Computed values

Task: estimate the DFT (r2SCAN) result for SrLa4PtSi4 (Cmcm, no. 63).
Answer: formation energy per atom -0.83 eV/atom

Task: estimate the r²SCAN+rVV10 result for LiReO3 (R3c).
Answer: current spin polarization along the optimal direction 0.0 %, maximum altermagnetic spin splitting 0.00 eV, average altermagnetic spin splitting 0.000 eV and energy of the lowest non-altermagnetic order relative to the lowest altermagnetic order -28.3 meV per magnetic atom

Q: What does DFT (r2SCAN) give for Li2Hg2S3 (Fmm2, no. 42)?
A: The formation energy per atom is -0.75 eV/atom.

Task: estimate the r²SCAN+rVV10 result for lead diiodide (Fd-3m, no. 227).
Answer: D_calc 5.94 g/cc, ΔE vs. competing phases -729 meV atom⁻¹ and crystal binding energy relative to isolated atoms 2.73 eV/atom
Experimentally, PbI2 (P-3m1) has a cohesive energy of 139.7 kcal/mol, or 2.019 eV per atom. Experimentally, PbI2 (hexagonal (brucite type), P-3m1) has a density of 6.16 g/cm³.